Computed values

Ba3Sc2Te2O12 (P-6m2), (11-20) slab | r²SCAN | E_vac − E_VBM: 5.9 eV
Tm3Al5O12 (Ia-3d) | HSE06 (remark: 4f levels left out) | theoretical bandgap energy: 6.6 eV
CoTeSe (P21/c) | r²SCAN | volume: 20 Å³/atom
Re9Al8Si10 (I4mm), interstitial H | PBEsol | binding energy of a single interstitial H atom: -1.38 eV | V(host + one H atom) − V(host): 3.5 Å3 | net cell magnetic moment change ΔM for one added H atom: 0.00 μ_B